Calculated properties

When a Be substitutional (Be_{Si}) in diamond cubic elemental silicon [Fd-3m, No. 227] (charge -1, spin 1/2, about C3v symmetry, nucleus: Be with 4 Si at 2.20 to 2.37 Å, part of the defect, 2.37 Å from the atom with the most spin) is calculated with HSE (remark: probably depends on the cell's size), the principal ⁹Be hyperfine value (smallest in size) is -0.05 MHz, the principal ⁹Be hyperfine value (middle in size) is -0.05 MHz and the principal ⁹Be hyperfine value (largest in size) is -5.40 MHz.